Compound, Symmetry, Case, lab value, Method, Remark, Result
Ti4VN4, I4/m, -, -, DFT-r2SCAN, -, volume 10.3 Å³/atom
Lu6Mn23, Fm-3m, -, -, DFT-r2SCAN, -, bulk modulus B0 72 GPa
LaMg3H8(210), Pm-3m, -, -, DFT-r2SCAN, perhaps lowered by a distortion, surface energy γ 0.41 J/m^2
tetragonal KN3, I4/mcm, -, -, DFT-r2SCAN, -, total magnetic moment per atom 0.00 μB/atom
Ga2GeO5, P-1, -, -, DFT-HSE06, -, calculated Eg (direct) 4.76 eV
RbCu2S3, C2/m, -, -, r2SCANh, -, O2 uptake by weight in the first reaction step 1.6 %
Ni5(SeO3)4Br2, P-1, "u: 9.3, double counting: following, bands: pbesol, kelvin: 600", -, PBEsol+DMFT at 600 K with U = 9.3 eV, -, "minimum of the magnetic-ion character at the VBM and at the CBM (DMFT, 0 if gapless or if the gap is set by a wide band) 28 %"
SiTe, Cmcm, (001) surface, -, r2SCAN+rVV10, -, workfunction 3.94 eV
Nb2Fe3Co, P63/mmc, -, -, the RPA on formation and cohesion (on r2SCAN's orbitals), -, cohesive energy in the random-phase approximation 5.25 eV atom⁻¹
rhombohedral Cr2Se3, R-3, -, -, PBEsol+DMFT at 600 K with a fixed double counting, -, "minimum of the magnetic-ion character at the VBM and at the CBM (DMFT, 0 if gapless or if the gap is set by a wide band) 0.00 %"
RbNa2YI6(10-17), R3, -, -, r2SCAN+rVV10, -, surface energy γ 0.20 J/m^2
SrYScTe4, Pnma, -, -, DFT-HSE06, -, calculated band gap Eg 1.23 eV
Ba3ZnO4, Pnma, -, -, DFT-r2SCAN, -, theoretical density 6.31 g/cc; E_hull (compound itself excluded from the hull) 86 meV atom⁻¹; crystal binding energy relative to isolated atoms 4.80 eV atom⁻¹
LiInAs2O7, C2, -, -, DFT-r2SCAN, -, theoretical density 4.57 g/cc; E_hull (compound itself excluded from the hull) 5 meV atom⁻¹; crystal binding energy relative to isolated atoms 4.34 eV atom⁻¹
HfTaB2, Amm2, -, -, DFT-r2SCAN, -, volume 12.0 Å³/atom
quadruple perovskite NaCu3Ru4O12, -, -, -, DFT-r2SCAN, -, G-modulus 105 GPa; modulus of elasticity 273 GPa
V4SiSb2, I4/mcm, -, -, DFT-r2SCAN, -, formation enthalpy -0.40 eV atom⁻¹
ordered Sr0.5Ca0.5O2, C2/m, -, -, DFT-r2SCAN, -, formation enthalpy -2.08 eV atom⁻¹
Ti2NbZn, F-43m, (310) surface, -, DFT-r2SCAN, -, surface energy γ 1.89 J/m^2
TiTaSi(101), Fddd, -, -, DFT-r2SCAN, -, surface energy γ 2.53 J/m^2
CaAuSb, P63mc, -, -, DFT-r2SCAN, -, total magnetic moment per atom 0.00 μB/atom
Cu3Mo2O9, P-1, -, -, DFT-r2SCAN, -, total magnetic moment per atom 0.00 μB/atom
Na2HgGeSe4, I-42m, -, -, DFT-r2SCAN, -, volume 24.7 Å³/atom
SrBe2P2, I4/mmm, -, -, LAK, -, theoretical density 3.27 g/cc; E_hull (compound itself excluded from the hull) -104 meV atom⁻¹
Cs2MnF5, P4/mmm, -, -, r2SCAN+U, -, bulk modulus B0 23 GPa
Pb2HfZrO6, Cm, -, -, the RPA on formation and cohesion (on r2SCAN's orbitals), from hcp Zr, RPA-calculated E_form -2.72 eV atom⁻¹
Bi3SbS6, P21/m, -, -, DFT-HSE06, -, calculated band gap Eg 1.85 eV
VW3, Fm-3m, -, -, DFT-r2SCAN, -, bulk modulus B0 291 GPa
Nb3Si2, P4/mbm, -, -, the RPA on a reaction (on r2SCAN's orbitals), -, RPA-calculated energy liberated on incorporation of H2 0.17 eV per molecule
Sb8S3, R-3m, -, -, DFT-HSE06, -, calculated band gap Eg 0.00 eV
Y3GeN2, P63/mmc, -, -, r2SCAN+rVV10, -, total magnetic moment per atom 0.00 μB/atom
MgTe, F-43m, -, "band gap 3.4 eV (zincblende, direct, low temperature)", DFT-HSE06, -, calculated band gap Eg 3.27 eV